FeAlSi4O11 (space group #1) | r²SCAN+U | formation energy -2.90 eV/atom
CuReO4 (space group I41/a) | r²SCAN+U+rVV10 | volume 12.9 Å³/atom
CuPSe2 (space group #60) | r²SCAN+rVV10 | volume 21.5 Å³/atom
bismuth hafnium zirconium oxide BiHf7Zr8O32 (space group #35) | r2SCAN | density 8.19 g/cm³ | energy above competing phases 49 meV/atom | cohesive energy 7.37 eV/atom